Simulation summary

Ag₂BeSnS₄ in I4̄2m by HSE06 with spin-orbit coupling where it matters, at 300 K => hole density-of-states effective mass (HSE06) 1.75 m_0
DyAgTe₂ in P4̄2₁m by HSE06 with spin-orbit coupling where it matters, at 300 K (remark: without spin-orbit coupling) => hole density-of-states effective mass (HSE06) 0.42 m_0
BaMg2P2 in P-3m1 by HSE06 with spin-orbit coupling where it matters, at 300 K => hole density-of-states effective mass (HSE06) 1.04 m_0
TlCu₁₅Zn₈Ge₈S₃₂ in P4̄, carriers: holes by HSE06 with spin-orbit coupling where it matters, at 300 K => hole density-of-states effective mass (HSE06) 4.05 m_0
boron subphosphide (B₆P) in R3̄m by HSE06 with spin-orbit coupling where it matters, at 300 K => hole density-of-states effective mass (HSE06) 0.64 m_0
CuGeAsS in R3m by HSE06 with spin-orbit coupling where it matters, at 300 K => hole density-of-states effective mass (HSE06) 0.91 m_0
ordered In₀.₈₇₅Ga₀.₁₂₅As in F4̄3m by HSE06 with spin-orbit coupling where it matters, at 300 K => hole density-of-states effective mass (HSE06) 0.67 m_0
ZnBeTe₂ in P4̄m2 by HSE06 with spin-orbit coupling where it matters, at 300 K => hole density-of-states effective mass (HSE06) 0.37 m_0
ordered BeSnAs₁.₅P₀.₅ in C2 by HSE06 with spin-orbit coupling where it matters, at 300 K => hole density-of-states effective mass (HSE06) 0.29 m_0
zinc-blende indium arsenide in F4̄3m by HSE06 with spin-orbit coupling where it matters, at 300 K => hole density-of-states effective mass (HSE06) 0.63 m_0
InGeSe3 in P-31m, carriers: holes by HSE06 with spin-orbit coupling where it matters, at 300 K => hole density-of-states effective mass (HSE06) 1.80 m_0
silver thiophosphate (Ag₃PS₄) in Pmn2₁ by HSE06 with spin-orbit coupling where it matters, at 300 K => hole density-of-states effective mass (HSE06) 1.11 m_0
CdIn₄As₄Se in Cm, carriers: holes by HSE06 with spin-orbit coupling where it matters, at 300 K => hole density-of-states effective mass (HSE06) 0.54 m_0
Ag₂HgGeTe₄ in I4̄ by HSE06 with spin-orbit coupling where it matters, at 300 K => hole density-of-states effective mass (HSE06) 0.53 m_0
Cd₃BeSe₄ in P4̄3m by HSE06 with spin-orbit coupling where it matters, at 300 K => hole density-of-states effective mass (HSE06) 1.92 m_0
AcPtI in P3̄m1 by HSE06 with spin-orbit coupling where it matters, at 300 K => hole density-of-states effective mass (HSE06) 7.40 m_0